According to PBE, orthorhombic MnNdB4 (Pbam, No. 55) has a formation energy of -0.51 eV atom⁻¹.
At the PBE level, YAlO3 (Cm) shows a formation energy of -3.12 eV atom⁻¹. In experiments on YAlO3 (perovskite, Pnma), the formation enthalpy is -1813.4 kJ/mol (298 K).
At the PBE level, RuCo2Si6 (P-3m1) shows a formation energy of -0.40 eV atom⁻¹.
At the PBE level, monoclinic Sn2TeO5 (C2/c, No. 15) (remark: doubtful: it includes the strain energy of another functional's geometry) shows a formation energy of -0.90 eV atom⁻¹.
At the MACE-MPA-0 (machine-learned potential) level, orthorhombic RuTiSi (Pnma, No. 62) (remark: doubtful: it relaxed to a cell whose proportions differ from the given one's by over 8%) shows a formation energy of -0.82 eV atom⁻¹.
At the r2SCAN level, tetragonal Ge3Si7 (I-4m2, No. 119) shows a formation energy of 0.01 eV atom⁻¹.
At the MACE-MPA-0 (machine-learned potential) level, tetragonal Mn3Pt3Fe2 (P4mm, No. 99) shows a formation energy of -0.10 eV atom⁻¹.
According to PBE, trigonal PbGaIn2Sr2 (P3m1, No. 156) has a formation energy of -0.41 eV atom⁻¹.
According to PBEsol, ZnSnO3 (R3c) (remark: doubtful: it includes the strain energy of another functional's geometry) has a formation energy of -1.57 eV atom⁻¹.
At the LDA level, WMoTe4 (Cm) (remark: doubtful: it includes the strain energy of another functional's geometry) shows a formation energy of -0.17 eV atom⁻¹.
According to PET-OMat-S (machine-learned potential), a sheet of BiSbBr6 has a formation energy of -0.86 eV atom⁻¹.
According to PBEsol, a sheet of SnHfS4 has a formation energy of -0.96 eV atom⁻¹.
According to PBE+U, tetragonal Pt2MnSr2O7 (P-42_1m, No. 113) has a formation energy of -1.67 eV atom⁻¹.
According to PBE, orthorhombic PtTiSi2 (Pmn2_1, No. 31) (remark: doubtful: it includes the strain energy of another functional's geometry) has a formation energy of -0.54 eV atom⁻¹.
At the PET-OMAD-S+D3(BJ) (machine-learned potential) level, trigonal InBNP (P3m1, No. 156) shows a formation energy of 0.36 eV atom⁻¹.
According to PBEsol, orthorhombic Ti3ZrSi4 (Pmm2, No. 25) has a formation energy of -0.60 eV atom⁻¹.
According to LDA, HfWTa2Si4 (Pm) has a formation energy of -0.47 eV atom⁻¹.
According to PBE, trigonal Nb4TaTiN6 (P3m1, No. 156) has a formation energy of -1.10 eV atom⁻¹.
At the optB88-vdW level, monoclinic Mo3WSeTe7 (Pm, No. 6) shows a formation energy of -0.21 eV atom⁻¹.
At the PET-OMAD-S (machine-learned potential) level, tetragonal TiZr3Hf3N7 (I4mm, No. 107) shows a formation energy of -1.93 eV atom⁻¹.
According to PBE, rhombohedral Al4YN5 (R-3m, No. 166) (remark: doubtful: it includes the strain energy of another functional's geometry) has a formation energy of -1.15 eV atom⁻¹.
According to PBE+D2, hexagonal Ni2AsSb (P-6m2, No. 187) has a formation energy of -0.22 eV atom⁻¹.
According to RPBE, rhombohedral TaLi7O6 (R3, No. 146) (remark: doubtful: it includes the strain energy of another functional's geometry) has a formation energy of -2.03 eV atom⁻¹.
At the PBE level, orthorhombic Zr2NbHfS8 (C222, No. 21) shows a formation energy of -1.27 eV atom⁻¹.